Simulation summary

1. IrCl(CO)2 adsorbate on the Al/Ir-terminated IrAl(110) facet: RPBE//rev-vdW-DF2 (remark: the same calculation in rev-vdW-DF2 missed its lab check) formation energy relative to Ir(s), CH4(g), H2O(g), HCl(g) and H2(g) 2.87 eV
2. interstitially incorporated N2 molecule in amorphous indium-zinc oxide (In:Zn molar ratio of 1:5), site: beside a void, species at charge 0: N2 molecule, metal bonds: none for one N and In at 2.57 Å for the other, Fermi level: CBM, reference: N2 gas: DD-PBE0 (remark: a learned potential made the glass; not checked against measurements; without dispersion; one site in one model) formation energy in charge state 0 1.33 eV
3. N on O's site in amorphous InGaZnO4 (cooled at 3 K/ps), at an O site originally bonded to Ga at 1.85 Å, Zn at 2.03 Å, Zn at 2.07 Å, Zn at 2.09 Å, Fermi level at the conduction band minimum, against ½N2 and ½O2: r2SCAN (remark: a learned potential made the glass; not checked against measurements, and a related check on crystals missed; one site in one model) formation energy in charge state +1 5.15 eV, formation energy in charge state -1 3.80 eV
4. CH2 on I-precovered Ir(111) (5.8 I/nm²), surface cell area 1.03 nm²: rev-vdW-DF2 (remark: this method missed its lab check on clean surfaces; an adsorbed state may be short-lived) formation energy relative to CH4(g) and H2(g) 1.09 eV, change in adsorbate binding energy from the clean surface (positive = weakened, negative = strengthened) 0.44 eV
5. N(CH3)2 on the Si/Ti-terminated C54 TiSi2(131) surface (a < b < c setting): rev-vdW-DF2 (remark: this method missed its lab check) ΔE_form with CH4, NH3 and H2 gases as the energy reference 0.68 eV
6. amorphous indium gallium zinc oxide (In:Ga:Zn = 2:3:1 in atomic ratio) with interstitial oxygen, at a site where it rests at charge 0 as a peroxide ion, with O bonded to Ga at 1.91 Å, In at 2.13 Å, and O bonded to Zn at 2.05 Å, In at 2.25 Å, In at 2.62 Å, Fermi level at the conduction band minimum, against ½O2: HISS (remark: a learned potential made the glass; not checked against measurements, and a related check on crystals missed; one site in one model) formation energy in charge state 0 1.03 eV, formation energy in charge state -2 -1.77 eV
7. cyclo[C(CH)CHCHCHCH] surface species on rhodium (211): RPBE//rev-vdW-DF2 (remark: the same calculation in rev-vdW-DF2 missed its lab check) formation energy relative to CH4(g) and H2(g) 7.29 eV
8. CHC on O-precovered Ru(0001) (11.8 O/nm²), surface cell area 1.02 nm²: optB88-vdW//rev-vdW-DF2 (remark: the same calculation in rev-vdW-DF2 missed its lab check on clean surfaces) formation energy relative to CH4(g) and H2(g) 3.72 eV, change in adsorbate binding energy from the clean surface (positive = weakened, negative = strengthened) 1.76 eV
9. interstitial H in amorphous In-Ga-Zn oxide (In:Ga:Zn = 5:1:3), mean over sites, Fermi level at the conduction band minimum, against ½H2: HISS (remark: a learned potential made the glass; not checked against measurements) formation energy in charge state +1 -0.73 eV, defect formation energy for q = -1, with only the hydride counted at q = -1 1.03 eV
10. Cl_i defect in amorphous Ga-Zn oxide, cation ratio Ga:Zn = 2:1, form at this site for q = -1: chloride ion, bonds: Cl–Ga 2.29 Å and Cl–Ga 2.60 Å, E_C − E_F = 0 eV, reference: ½Cl2: r2SCAN (remark: a learned potential made the glass; not checked against measurements; one site in one model) formation energy in charge state -1 -1.02 eV
11. adsorbed Ta(CH3)2(NH2)Cl2 species on the N-terminated (10-11) facet of ε-phase TaN: rev-vdW-DF2 (remark: this method missed its lab check; some starts fell apart, so it may be short-lived) formation energy relative to Ta(s), CH4(g), HCl(g), NH3(g) and H2(g) -4.41 eV
12. C(CCH3)CCHCHCH ring adsorbed on Al/Ni-terminated NiAl(110): optB88-vdW//rev-vdW-DF2 (remark: the same calculation in rev-vdW-DF2 missed its lab check) formation energy relative to CH4(g) and H2(g) 8.04 eV
13. Hf(MeCp)(NH) adsorbed on Hf/N-terminated HfN(100): rev-vdW-DF2 (remark: this method missed its lab check) E_f (vs. Hf(s), CH4(g), NH3(g), H2(g)) 3.47 eV
14. BF2 on B-precovered Mo(321) (23.4 B/nm²), surface cell area 1.11 nm²: RPBE//rev-vdW-DF2 (remark: the same calculation in rev-vdW-DF2 missed its lab check on clean surfaces; the layer has a lower arrangement that the search missed) ΔE_form with HF, BH3 and H2 gases as the energy reference -3.15 eV, change in adsorbate binding energy from the clean surface (positive = weakened, negative = strengthened) -0.39 eV
15. COH adsorbed on Al-terminated Al3Ti(110): RPBE//rev-vdW-DF2 (remark: the same calculation in rev-vdW-DF2 missed its lab check) ΔE_form with CH4, H2O and H2 gases as the energy reference 2.73 eV
16. F_i defect in amorphous In-Ga oxide, cation ratio In:Ga = 2:1, site occupied as fluoride at defect charge -1, In cations 2.21, 2.22 and 2.65 Å from F, electron chemical potential at the CBM, ½F2 reference state: HSE06 (remark: a learned potential made the glass; not checked against measurements; one site in one model; includes a lasting rearrangement of the glass) formation energy in charge state -1 -3.15 eV
17. AlH(CH3) adsorbed on Al-terminated θ-CuAl2(001) precovered with 15.7 Al per nm², surface cell area 1.46 nm²: optB88-vdW//rev-vdW-DF2 (remark: the same calculation in rev-vdW-DF2 missed its lab check on clean surfaces) energy of formation from Al(s) and CH4(g) 0.06 eV, change in adsorbate binding energy from the clean surface (positive = weakened, negative = strengthened) 0.28 eV
18. AlClF on the Al-terminated (100) surface of RuAl: r²SCAN+rVV10//rev-vdW-DF2 (remark: the same calculation in rev-vdW-DF2 missed its lab check) E_f (vs. Al(s), HCl(g), HF(g), H2(g)) -3.41 eV
19. near-interface oxygen vacancy in a-HfO2/a-InGa3Zn2O8, z = 5.8 Å into a-HfO2 (z = 0 at interface 1), bonding neighbors: 4 Hf, E_F = 0 at the a-InGa3Zn2O8 VBM, O2 molecules as chemical potential reference: r2SCAN (remark: one site in one model; not converged with the cell's size; a lower structure may be missing; not checked against measurements) defect formation energy in charge state +2 -1.22 eV
20. interstitial O in amorphous Ga-Zn oxide (Ga:Zn = 1:5), at a site where it rests at charge 0 as a peroxide ion, with O bonded to Zn at 1.94 Å, Zn at 2.00 Å, and O bonded to Zn at 1.96 Å, Zn at 1.97 Å, Fermi level at the conduction band minimum, against ½O2: DD-PBE0 (remark: a learned potential made the glass; not checked against measurements, and a related check on crystals missed; one site in one model) formation energy in charge state 0 0.71 eV, formation energy in charge state -2 -2.48 eV
21. amorphous indium gallium zinc oxide (In:Ga:Zn = 10:1:1 in atomic ratio) with interstitial oxygen, site hosting a peroxo group at defect charge 0, each O bound to two In (2.18, 2.26 Å for one and 2.16, 2.22 Å for the other), Fermi level at the bottom of the conduction band, with respect to 1/2 O2: DD-PBE0 (remark: a learned potential made the glass; not checked against measurements, and a related check on crystals missed; one site in one model) formation energy in charge state 0 1.09 eV, formation energy in charge state -2 -0.51 eV
22. SiBrN(CH3)2 on tetragonal WSi2(112) with Si termination: r²SCAN+rVV10//rev-vdW-DF2 (remark: the same calculation in rev-vdW-DF2 missed its lab check) formation energy with respect to gaseous CH4, NH3, SiH4, HBr and H2 -0.52 eV
23. cyclo[CH(SiH)CHCHCHCH]/IrSi(011), Si-terminated (axes b < a < c): optB88-vdW//rev-vdW-DF2 (remark: the same calculation in rev-vdW-DF2 missed its lab check) ΔE_form with SiH4, CH4 and H2 gases as the energy reference 3.78 eV
24. SiCl2OCH(CH2N(CH3)2)(CH3) adsorbed on Ni-terminated δ-Ni2Si(100) (axes b < a < c): RPBE//rev-vdW-DF2 (remark: the same calculation in rev-vdW-DF2 missed its lab check) formation energy (against CH4(g), NH3(g), H2O(g), SiH4(g), HCl(g) and H2(g)) 2.82 eV